Calculated properties

cyclo-C(CH$_2$CH$_3$)(O)CHCHCHCHCH adsorbed on Mo(321) by rev-vdW-DF2 -> shortest C-Mo distance (adsorbate C, surface Mo) 2.23 Å, shortest O-Mo distance (adsorbate O, surface Mo) 2.09 Å, longest intra-adsorbate C-C bond length 1.56 Å, intramolecular C–O bond length of the adsorbed species 1.49 Å